Calculations on Cu substituting for Y (Cu_Y) in YAG (YAG) with DD-RSH-CAM (remark: this method missed its lab check on levels) yield an emission bandwidth at room temperature for electron capture by a center of charge 0 of 0.83 eV.
Calculations on Bi incorporated on the Al sublattice in ordered In0.75Al0.25As (P-43m) (ordered phase of the alloy) with DD-RSH-CAM yield an emission linewidth at room temperature for hole capture by the 0 charge state of 0.19 eV.
With hybrid DFT (HSE06), we obtain for K substituting for B (K_B) in Al7BN8 (Cm) (chemically ordered alloy) (remark: not converged with the cell's size) an emission bandwidth at room temperature for electron capture by a center of charge -1 of 0.66 eV.